Compound; Space group; System; Theory; Remark; Result
gas-phase dissociative ionization e⁻ + GeF4(NHMe2) → GeF4⁺ + HNMe2 + 2 e⁻; -; -; r²SCAN-D4//ωB97X-D3(BJ); not checked against measurements; thermochemical threshold energy at 0 K 15.34 eV
Rh; Fm-3m, #225; under a constant hydrostatic pressure of 8 GPa, in shear on (111) along [11-2], other stresses relaxed, stress and strain counted from the hydrostatic state; r2SCAN; -; volume change (at 17.5% shear strain) 1.2 %
amorphous 1:1:4 indium-gallium-zinc oxide; -; "O atom (bonded to 4 Zn; 3.21 Å from the defect) at an O vacancy holding two H (charge 0; as two H on metals; the missing O was bonded to 1 Ga and 2 Zn; nearest metals Zn at 1.8 Å, Zn at 1.9 Å, Ga at 2.4 Å, Zn at 3.3 Å and Ga at 3.3 Å)"; r2SCAN; "not checked against measurements; a learned potential made the glass; with the core hole its sign may differ"; "initial-state O 1s binding-energy shift (relative to its element's mean in the defect-free film) 0.43 eV; initial-state O 1s binding-energy shift (relative to the same atom without the defect) 0.02 eV"
O adatom on a freestanding 1T-phase SnSe2 monolayer; -; -; HSE06; "the defect holds the carrier little better than the perfect sheet does; the same atoms are lower as another defect; one charge is never the lowest in HSE06 (negative U); such values missed their lab check"; "transition level above valence band (+1/0) -0.03 eV; transition level below conduction band (+1/0) 1.55 eV; transition level relative to the vacuum level (+1/0) -6.61 eV"